Computed values

HSE06 without dispersion (on r²SCAN+rVV10's structures) predicts that CdC2O2N2H6I2 [P-1] (scheme: MBD-FI, parts: chains) has a binding energy of chains in HSE06 without a dispersion term of 175 meV/Å.